First-principles data

1. wurtzite GaAs (P63mc), (10-10) surface, 10.4 Å film: GGA-PBEsol computed electronic band gap 0.98 eV [measured: bulk GaAs (F-43m): band gap 1.42 eV (300 K, bulk)]